* Pt7Au in Fm-3m, interstitial Ne: DFT (r2SCAN) (remark: sensitive to the k-mesh) interstitial neon binding energy -6.90 eV
* Ti2GeSi in P21/m, interstitial Ne: DFT (r2SCAN) interstitial neon binding energy -5.89 eV, volume occupied by a single inserted Ne atom 16.3 Å³, change in total cell magnetisation on addition of one neon atom 0.00 μ_B
* W₂N₃ in Cm, Ne in an interstitial position (Neᵢ): DFT (r2SCAN) interstitial neon binding energy -3.26 eV, volume occupied by a single inserted Ne atom 7.4 Å³, change in total cell magnetisation on addition of one neon atom 0.00 μ_B
* AlTa₃C₂ MAX phase, Ne in an interstitial position (Neᵢ): DFT (r2SCAN) interstitial neon binding energy -5.67 eV, volume occupied by a single inserted Ne atom 12.4 Å³, change in total cell magnetisation on addition of one neon atom 0.00 μ_B